Simulation summary

When tetragonal MgSc2Ir in P4/mmm (ε_biax = +1% in the (110) plane, all other strains zero) is calculated with HSE06, the density of states within about 0.2 eV of the Fermi level is 0.335 states/eV per atom and the mean Fermi velocity is 6.848 10⁵ m/s. When C4H4GaI3N2 in P-1 (-2.4% biaxial strain in the (010) plane) is calculated with optB86b-vdW, the calculated smallest direct gap is 2.133 eV.